Calculated properties

crystal; symmetry; case; functional; remark; p-orbital spin population in the atom's PAW sphere [electrons]
α-Al2O3; R-3c, #167; germanium replacing aluminum paired with nitrogen replacing oxygen, charge -1, spin 1/2, about C1 symmetry, nucleus: N with 1 Ge at 1.79 Å and 3 Al at 1.84 to 1.93 Å, part of the defect, 1.79 Å from the atom with the most spin; DFT-HSE06; this charge is never the stable one; 0.069
m-ZrO2; -; hafnium replacing zirconium paired with lanthanum replacing zirconium, charge 0, spin 1/2, about C1 symmetry, nucleus: O with 1 Hf at 2.04 Å, 1 O at 2.11 Å, 1 Zr at 2.12 Å and 1 La at 2.38 Å, with the most spin; DFT-HSE06; a lower, rearranged state exists; 0.415
zircon-type HfSiO4; -; nitrogen replacing oxygen paired with phosphorus replacing silicon, charge +1, spin 1/2, about Cs symmetry, nucleus: O with 1 P at 1.54 Å and 2 Hf at 2.21 to 2.36 Å, 2.66 Å from the atom with the most spin, mean of 2 alike; DFT-HSE06; -; 0.024
polar orthorhombic HfO2; Pca21, #29; yttrium replacing hafnium paired with zirconium replacing hafnium, charge +1, spin 1, about C1 symmetry, nucleus: O with 2 Hf at 2.02 to 2.12 Å and 1 Y at 2.42 Å, 2.34 Å from the atom with the most spin; DFT-HSE06; the electron may be partly the host's own; 0.316